First-principles data

HSE gives an O atom (bonded to 1 Si at 1.60 Å and 1 Hf at 1.94 Å with an angle of 142°; 3.3 Å from the defect's centre; 1.3 Å into the amorphous SiO2 from the SiO2/HfO2 interface nearest the channel's lower face) at interstitial H (charge -1; 2.3 Å into the amorphous SiO2 from the SiO2/HfO2 interface nearest the channel's lower face) in a stack of HfO₂/SiO₂/Si(110) (remark: one small model of the interface; a bond of the stack has broken) a ground-state O partial charge from intrinsic atomic orbitals of -0.85 e.
HSE gives an O atom (bonded to 2 Si at 1.62 Å with an angle of 139°; 5.4 Å into the amorphous SiO2 from the interface) in a stack of structural model 2 of SiO₂ on (001)-oriented Si (remark: one small model of the interface) a ground-state O partial charge from intrinsic atomic orbitals of -0.92 e.
HSE predicts that an O atom (bonded to 2 Si at 1.63 Å with an angle of 130°; 0.1 Å into the amorphous HfO2 from the interface) in a stack of a-HfO₂-coated a-SiO₂ (remark: one small model of the interface) has a ground-state O partial charge from intrinsic atomic orbitals of -0.94 e.
HSE gives an O atom (bonded to 2 Si at 1.64 to 1.66 Å and 1 In at 2.43 Å; 5.4 Å from the defect's centre; 3.0 Å into the amorphous SiO2 from the interface) at an O vacancy (charge 0; 1.3 Å into the amorphous InGaZnO4 from the interface) in a stack of amorphous SiO2 on amorphous InGaZnO4 (remark: one small model of the interface; includes a wider rearrangement of the stack) a ground-state O partial charge from intrinsic atomic orbitals of -0.89 e.
HSE predicts that an O atom (bonded to 1 Si at 1.59 Å and 1 Hf at 2.04 Å with an angle of 127°; 0.5 Å into the amorphous Hf0.5Zr0.5O2 from the interface) in a stack of amorphous Hf0.5Zr0.5O2 on amorphous SiO2 (remark: one small model of the interface) has a ground-state O partial charge from intrinsic atomic orbitals of -0.90 e.
HSE gives an O atom (bonded to 2 Si at 1.63 to 1.64 Å with an angle of 125°; 3.0 Å from the defect's centre; 2.8 Å into the amorphous SiO2 from the interface) at a Si dangling bond (backed by three C) with added F (charge 0; 0.3 Å into the amorphous SiO2 from the interface) in a stack of SiO2 on 4H-SiC(1-100) (remark: one small model of the interface) a ground-state O partial charge from intrinsic atomic orbitals of -0.91 e.